1. bare bixbyite In2O3(111), surface In atom (bonded to 5 O, and to Cl of the adsorbate; 1.0 Å below the adsorbate-free surface's top heavy atom; one of 2 alike) beside the adsorbed product of the step HfCl4 → HfCl3* + Cl*, coverage 0.56 per nm²: r2SCAN ΔSCF on r2SCAN+rVV10 geometries (remark: its lab check passed, but had no case like this; its calibration, in a metal, may not carry over; the product may have lower forms) indium 3d5/2 ionisation energy referred to the adsorbate-free surface's vacuum level after calibration against a single measured line 449.46 eV